DFT results

At the optPBE-vdW level, PH2F3 (Cmcm) shows a theoretical E<sub>g</sub>^dir of 6.462 eV.
According to PET-OMat-S (machine-learned potential), SrC2N2Se2 (C2/c) has a bulk modulus B of 24 GPa.